Task: estimate the r2SCAN meta-GGA result for Hf<sub>2</sub>AlC MAX phase (10-10) (space group No. 194) (14.0 Å film).
Answer: mean distance to the closest neighbouring atom 2.393 Å, z<sub>max</sub> − z<sub>min</sub> of the slab's atomic positions 12.64 Å and minimum interatomic distance 2.184 Å

Q: What does r2SCAN meta-GGA give for orthorhombic In<sub>2</sub>Te (0 1 0) (space group No. 63) (12.9 Å film)?
A: The average DOS within approximately ±0.2 eV of the Fermi level is 0.339 states/eV per atom.

Q: What does PBEsol+DMFT give for the (100) surface of Ba2CuN2 (space group I4/mmm) (6.0 Å film)?
A: The calculated VBM–CBM gap is 0.00 eV.

Task: estimate the SG4 result for trigonal Mg<sub>2</sub>HgZnTe<sub>4</sub> (space group No. 156).
Answer: electron effective mass m* 0.07 mₑ